DFT results

compound; space group; case; functional; remark; result; measured
beta-Ge3N4; P63/m; O substituting for N (site 2 of 2), 1 in 16; PBE+D3; doubtful: it includes the strain energy of another functional's geometry; ΔE_sub -0.8 eV; -
α-quartz SiO2 (0001) surface; -; film 5.5 angstroms in thickness; HSE06@PBE; -; ionisation energy 9.6 eV; SiO2 (amorphous): ionisation energy 9.4 eV
MgZnCl4; P-4m2; -; r²SCAN+D3(BJ); -; "computed widest DOS gap near the Fermi level EF 4.835 eV; computed gap between the highest occupied and lowest unoccupied levels 4.835 eV"; -
Zr2GeSiO8; P-4m2; Zr-site Sb (Sb_Zr), substitution level 1/4; DFT (PBE); -; "net spin magnetization integrated over the cell 1 μ_B; highest spin moment of any atom 0.181 μ_B"; -